Crystal  Case  Functional  Remark  NQCC C_Q for ¹⁷O [MHz]
amorphous InGaZnO4 quenched at 3 K/ps  O atom (bonded to 1 In, 1 Ga and 2 Zn; 2.98 Å from the defect) at an O vacancy (charge +2; the missing O was bonded to 1 In, 1 Ga and 2 Zn; nearest metals Zn at 2.1 Å, Zn at 2.2 Å, Ga at 2.2 Å, In at 2.3 Å and Ga at 2.9 Å)  LAK on r2SCAN geometries  such values missed their lab check; a learned potential made the glass  -1.50